Calculated properties

According to optB88-vdW, VCdI4 [C2/m, No. 12] has an electron effective mass m* of 0.45 mₑ.
At the LDA level, NaCd2AlS4 [I-42m, No. 121] shows an electron effective mass m* of 0.19 mₑ.
According to PBEsol, LuBiV2O8 [I-4m2, No. 119] has an electron effective mass m* of 1.46 mₑ.
At the PBEsol+SOC level, LuRhH6 [R-3m, No. 166] shows an electron effective mass m* of 0.50 mₑ.
According to HSE06, LiHfPtTl [F-43m, No. 216] has an electron effective mass m* of 1.02 mₑ.
At the r²SCAN level, Cu2ZrS3 [C2/m, No. 12] shows an electron effective mass m* of 0.82 mₑ.
According to HSE06, KGeH3 [R3m] has an electron effective mass m* of 0.58 mₑ.
According to vdW-DF3-opt1, Ag2SnCl6 [R-3, No. 148] has an electron effective mass m* of 0.50 mₑ.
According to optB88-vdW, Hf2ZrSnSe8 [P3m1, No. 156] has an electron effective mass m* of 0.49 mₑ.
At the PBEsol level, RbLaSTe [R3m, No. 160] shows an electron effective mass m* of 0.61 mₑ.
At the r²SCAN level, Ag2ZnSiSeS3 [P1, No. 1] shows an electron effective mass m* of 0.20 mₑ.
According to AK13, MgSbS2I [C2/m] has an electron effective mass m* of 0.62 mₑ.
At the PBEsol level, Pb3Ge2Se2Te3 [Imm2] (remark: doubtful: the gap is so narrow that the bands may be inverted) shows an electron effective mass m* of 0.12 mₑ.
According to TM, NaAl2BiO6 [R3] has an electron effective mass m* of 0.36 mₑ.
According to optB88-vdW, ordered Na2Se0.75S0.25 [Pm-3m, No. 221] has an electron effective mass m* of 0.25 mₑ.
According to GAM, Rb2PdF3Br [Amm2, No. 38] (remark: doubtful) has an electron effective mass m* of 1.53 mₑ.
At the r²SCAN level, CsZnSbBrCl5 [P1, No. 1] shows an electron effective mass m* of 1.42 mₑ.
At the PBEsol level, ordered K0.5Na0.5CuTe [P-3m1, No. 164] shows an electron effective mass m* of 0.10 mₑ.
At the rev-vdW-DF2 level, Cs3Rb2AgSb2 [R-3m] shows an electron effective mass m* of 0.17 mₑ.
At the LDA level, In2SrF4 [I4/mmm, No. 139] shows an electron effective mass m* of 0.39 mₑ.
According to r²SCAN+rVV10, BaCdO2 [P3121, No. 152] has an electron effective mass m* of 0.42 mₑ.
At the GLLB-SC level, BeZnTeS [Cm] (remark: doubtful) shows an electron effective mass m* of 0.41 mₑ.
According to LDA, ordered BaMgTe0.5Se1.5 [Pm, No. 6] has an electron effective mass m* of 0.20 mₑ.
At the mBJ level, CaHgI2 [R-3m, No. 166] shows an electron effective mass m* of 1.10 mₑ.